Computed values

formula	system	functional	remark	result
trigonal lithium niobate	Mg interstitial defect (Mg$_{i}$)	DFT-HSE06	a lower state may be missing; the host's gap is unsure; the guest may have taken a host atom's site; this method missed its lab check	transition level ε(2+/+) measured down from the CBM 0.53 eV
oxygen interstitial defect in amorphous In-Ga-Zn oxide of metal composition In:Ga:Zn = 10:1:1	at a site where it rests at charge 0 as a peroxide ion, with O bonded to Ga at 1.86 Å, In at 2.40 Å, and O bonded to Zn at 2.19 Å, In at 2.20 Å, In at 2.22 Å	DFT-r2SCAN	a learned potential made the glass; not checked against measurements, and a related check on crystals missed; a single hole may be bound too weakly; one site in one model; a lower form exists	transition level ε(-/2-) measured down from the CBM 0.47 eV; transition level ε(-/2-) measured from the VBM 0.74 eV
V_O defect in amorphous In-Ga oxide, In/Ga = 1/5	averaged over sites	DFT-HSE06	a learned potential made the glass; not checked against measurements; the RPA puts such levels lower in energy	transition level ε(2+/0) measured down from the CBM 0.11 eV
hydrogen interstitial (H_i) in amorphous In-Si oxide with In:Si = 5:1	S5 (155-atom structural model)	HISS	a learned potential made the glass; not checked against measurements	(+1/-1) transition level below the conduction band minimum (most stable site for each charge state, hydride only for charge -1) -0.87 eV; trap depth below E$_{C}$ of the (+1/-1) level, with the energetically preferred site taken for each charge -0.24 eV